First-principles data

dissociation of cyclo[CH(SiH3)CHCHCHCH]* into cyclo[CH(SiH2)CHCHCHCH]* and H* on Si-terminated C54-TiSi2(111) | RPBE//rev-vdW-DF2 (remark: the reactant is unbound in this method, so this means little) | energy barrier for the surface reaction from the adsorbed initial state: 0.18 eV
substitutional N at the O site in a-InGaZnO with In:Ga:Zn = 2:3:1, mean across sites, EF at CBM, reservoirs ½N2 and ½O2 | HISS (remark: a learned potential made the glass; not checked against measurements, and a related check on crystals missed; a single hole may be bound too weakly) | formation energy of the defect in the 0 charge state: 4.84 eV
surface reaction HCO_ads → CH_ads + O_ads on Rh(111) with 4.0 × 10¹⁴ cm⁻² of preadsorbed C, surface cell area 1.01 nm² | RPBE//rev-vdW-DF2 (remark: the layer rearranges into a higher form than its reference, and a lower one may exist) | energy barrier for the surface reaction from the adsorbed initial state: 1.59 eV | reverse reaction barrier with respect to separately adsorbed products: 1.53 eV | coverage-induced shift of the transition-state energy from its clean-surface value, both relative to the gas phase: 0.44 eV
reaction H2* → 2 H* on Al-terminated θ-CuAl2(001) precovered with 8.2 CH3 per nm², surface cell area 1.46 nm² | rev-vdW-DF2 (remark: not checked against measurements) | surface reaction energy ΔE, each adsorbate in its own cell: -0.29 eV
Ta3N5 (space group Cmcm), B on N's site, on the 4c site with 4 Ta neighbours at a mean 2.14 Å | DFT (r2SCAN) | Bader charge on B for defect charge state q = +6: 2.26 e | Bader charge on B for defect charge state q = +5: 2.26 e | Bader charge on B for defect charge state q = +2: 1.21 e | Bader charge on B for defect charge state q = 0: 1.20 e | Bader charge on B for defect charge state q = -2: -1.46 e
third transition state in the aqueous cleavage of the Si-Si bond of SiH(SiH3)F-SiH3 (a cluster model of silicon) by OH⁻, 3 further explicit waters, etchant at 1 mol/L, associative path; at this point: H transfer | ωB97M-V/SMD//B3LYP-D4 | intrinsic atomic orbital (IAO) charge on the Si center: 1.26 e | IAO partial charge of the leaving silicon atom: -0.09 e
H_i in a-In-Ga-O (In:Ga = 1:1), 180-atom supercell, sample 8 | HSE06 + transition-state theory with r²SCAN prefactors (remark: a learned potential made the glass; the activation energy is too high, to judge by measurements) | activation energy of the defect's diffusivity at charge +1, 100 to 400 °C: 1.55 eV | log10 D0 (cm²/s), q = +1, 100–400 °C: -0.5
biaxially strained H-covered Si(001)-(2×1), ε = −1.5%, reaction C (second layer) + Si (top layer) → C (top layer) + Si (second layer) (direct exchange between the top two layers; the two bonded atoms swap places directly, with no adatom or vacancy to help), 2.29 nm² surface cell | HSE06-D3(BJ)//r²SCAN+rVV10 (remark: not checked against measurements) | reaction energy, E(products) − E(reactants): -0.37 eV
surface dissociation step C2H6(ad) → 2 CH3(ad) on ruthenium(10-15) | rev-vdW-DF2 (remark: not checked against measurements) | surface reaction energy ΔE, each adsorbate in its own cell: -0.57 eV
cubic ScAl3 (space group No. 221), freestanding (111) thin film (t = 1.18 nm), 5 monolayers, 300 K, transport along [10-1] | PBEsol on rescaled r²SCAN geometries (remark: not checked against measurements) | ballistic-limit G/W (chemical potential shift Δμ = -0.2 eV): 6.54 G₀/nm | ballistic-limit G/W (chemical potential shift Δμ = -0.1 eV): 5.25 G₀/nm | ballistic-limit G/W (chemical potential shift Δμ = +0.1 eV): 5.98 G₀/nm | ballistic-limit G/W (chemical potential shift Δμ = +0.2 eV): 6.44 G₀/nm
CH2 adsorbed on TiN(111), with a full layer of NH in the places of the next N, coverage 1.08 per nm², intact | vdW-DF2 (remark: an idealized termination; at best metastable, as a reacted form is lower in r2SCAN+rVV10) | shortest bond from adsorbate C to surface Ti: 2.16 Å
ScAl7N8 (space group Cm), S on N's site, an ordered alloy, on the 2a site with 4 Al neighbours at a mean 1.94 Å, with the pure elements as reservoirs | rev-vdW-DF2 with HSE06 band edges (remark: not converged with the cell's size; not checked against measurements) | formation energy (EF = Eg/2): 1.30 eV | energetically most favorable charge state, Fermi level halfway between VBM and CBM: 1 e
cyclo[CH2CH2CH2CH2CH2] adsorbed on Al-terminated γ-TiAl(110) | rev-vdW-DF2 | change in zero-point energy upon adsorption: 0 eV | net charge of the adsorbed species by Bader analysis: -0.09 e | work function shift on adsorption at 1 adsorbate per 1.37 nm²: -0.12 eV | harmonic ν_max of the adsorbate: 2993 cm-1
a-In–Ga–Zn–O with cation ratio In:Ga:Zn = 4:2:3, O atom (bonded to 2 In and 1 Ga; 2.86 Å from the defect) at interstitial H (charge +1; as a hydroxyl; nearest metals Ga at 2.4 Å, In at 2.7 Å, Ga at 2.8 Å, In at 2.8 Å and In at 2.8 Å) | LAK on r²SCAN geometries (remark: such values missed their lab check; a learned potential made the glass) | ¹⁷O quadrupolar coupling constant C_Q: 4.43 MHz
a free-standing (001) film of 6 cation layers cut from tetragonal (P42/nmc) ZrO2, indexed on a 3.6 × 3.6 × 5.2 Å cell, with 4 H2O taken up on each face per 26 Å² cell | r²SCAN on r²SCAN+rVV10 geometries (remark: not checked against measurements; it may have no barrier to the lower form; only metastable) | formation energy relative to monoclinic P21/c bulk and gas-phase H2O at 0 K: -134.0 meV per cation
InGaZnO4 quenched into the amorphous state at 270 K ps⁻¹, Ga atom (bonded to 4 O; to 5 O without the defect; 3.27 Å from the defect) at an O vacancy holding one H (charge -1; as H on metal; the missing O was bonded to 2 In and 2 Zn; nearest metals Zn at 1.8 Å, In at 2.1 Å, Zn at 2.1 Å, In at 2.4 Å and Ga at 3.3 Å) | HSE06 on r²SCAN geometries (remark: such values missed their lab check; a learned potential made the glass; it may ionize in a larger cell; metals trap two of the electrons, and in HSE06 such forms are almost never as stable as charge +1) | gallium-71 quadrupolar coupling C_Q: 22.8 MHz
gas-phase dissociation TeHMe⁻ (in loosely held pieces) → TeMe⁻ + H | ωB97M-V//ωB97X-D3(BJ) (remark: not checked against measurements; the ion is at best metastable) | D(0 K): 0.92 eV
gaseous NHMe, name: methylaminyl radical | binary-encounter-Bethe (BEB) theory on Hartree-Fock orbitals with an ωB97M-V threshold (remark: not checked against measurements; its ionization threshold is unsure) | Maxwellian EII rate coefficient at kT_e = 2 eV: 6.6e-17 m³/s | Maxwellian EII rate coefficient at kT_e = 3 eV: 6.5e-16 m³/s | Maxwellian EII rate coefficient at kT_e = 5 eV: 5e-15 m³/s | Maxwellian EII rate coefficient at kT_e = 10 eV: 3e-14 m³/s
decomposition of surface-bound HCO to surface-bound CH and O on Ir(111) already carrying 7.8 O adatoms per nm², surface cell area 1.03 nm² | harmonic transition-state theory on RPBE//rev-vdW-DF2 | 200 °C forward rate constant, log10(k/s⁻¹): -7.3 | 300 °C forward rate constant, log10(k/s⁻¹): -3.7 | 400 °C forward rate constant, log10(k/s⁻¹): -1.2 | log10 of the reverse rate coefficient in s⁻¹ per surface site at 300 °C, for unit coverages of the reacting species: 5.5
clean Si(001)-2×1 with its top two layers of Ge, neutral Al atom on Si's site, 2.36 nm² surface cell | r²SCAN+rVV10 | mean length of the Al atom's bonds to the host (in the third atomic layer (between the dimer rows)): 2.45 Å | mean length of the Al atom's bonds to the host (in the fourth atomic layer (between the dimer rows)): 2.44 Å | mean length of the Al atom's bonds to the host (in the fourth atomic layer (under a dimer row)): 2.44 Å | mean Al-host bond distance (Al in the 6th atomic layer): 2.42 Å | mean length of the Al atom's bonds to the host (in the ninth atomic layer): 2.42 Å
adsorbed MoF6 on Si-terminated Mo5Si3(110) | rev-vdW-DF2 | shortest F–Si bond length between adsorbate and surface: 1.74 Å | shortest F–Mo bond length between adsorbate and surface: 2.21 Å | largest Mo-F bond length inside the adsorbate: 2.21 Å
the reaction SiFI* → SiI* + F* on Si-terminated TaSi2(10-12) | harmonic transition-state theory on rev-vdW-DF2 (remark: this method missed its lab check on barriers; the surface itself rearranges) | 200 °C forward rate constant, log10(k/s⁻¹): 9.2 | 300 °C forward rate constant, log10(k/s⁻¹): 9.7 | 400 °C forward rate constant, log10(k/s⁻¹): 10.1 | log10 of the reverse rate coefficient in s⁻¹ per surface site at 300 °C, for unit coverages of the reacting species: 6.8
the gas-phase ion-pair formation e⁻ + Co(OMe) → Co⁺ + OCH3⁻ + e⁻ | ωB97M-V//ωB97X-D3(BJ) (remark: not checked against measurements; a ground state's spin is unsure; spin-contaminated) | thermochemical reaction threshold ΔE(0 K): 8.88 eV
SiO2/Si0.75Ge0.25(110) system with the in-plane lattice parameter fixed to that of Si, Si dangling bond (backed by three O) (charge 0; spin moment 1 μB; 4.3 Å into the amorphous SiO2 from the interface; nearest its centre are Si at 0.0 Å, O at 1.6 Å and O at 1.6 Å) in a stack | PBEsol on HSE06 geometries (remark: atoms' shifts narrowly missed their lab check; one small model of the interface) | initial-state contribution to the defect-induced O 1s binding-energy shift of an atom 4.2 Å from the defect's center: -0.01 eV